HSE06 run on monoclinic HfO2 (P21/c), Y on Hf's site finished: distance between Y and its nearest neighbor O in the +1 charge state = 2.16 Å, displacement of Y from the lattice site in charge state +1 = 0.18 Å, distance between Y and its nearest neighbor O in the -1 charge state = 2.15 Å, displacement of Y from the lattice site in charge state -1 = 0.04 Å
PBE0-D4//rev-vdW-DF2 run on Ir(acac)3 in the solid state, molecular crystal, space group P21/c, 4 formula units per primitive cell, hypothetical packing copied from the Cr analogue (remark: the same calculation in rev-vdW-DF2 missed its lab check on differences between like compounds) finished: sublimation energy at 0 K without ZPE = 135.5 kJ mol⁻¹, molar enthalpy of sublimation at T = 298 K = 128.6 kJ mol⁻¹, D4 dispersion correction to the static sublimation energy = 142.3 kJ mol⁻¹
harmonic transition-state theory on rev-vdW-DF2 run on TiI2(ads) → TiI(ads) + I(ads) on Al-terminated γ-TiAl(110) (remark: this method missed its lab check on barriers) finished: log10(kf/s⁻¹) at 200 °C = 4.9, log10(kf/s⁻¹) at 300 °C = 6.2, log10(kf/s⁻¹) at 400 °C = 7.1, lg(k_rev/s⁻¹) at 300 °C, site-normalised, unit coverages = 11.6
HISS run on interstitial F in amorphous In-Ga-Zn oxide (In:Ga:Zn = 3:2:1), at a site where it rests at charge -1 as a fluoride ion, with F bonded to In at 2.15 Å, In at 2.27 Å, Fermi level at the conduction band minimum, against ½F2 (remark: a learned potential made the glass; not checked against measurements; one site in one model) finished: charged-state formation energy (q = -1) = -3.83 eV